In₂CdAlAg₄La₂ (P4mm) was studied in WC (remark: doubtful: it includes the strain energy of another functional's geometry), where its formation energy referenced to the P4/mmm phases of LaAg₂AlIn and LaAg₂CdIn equals 1.796 meV/atom.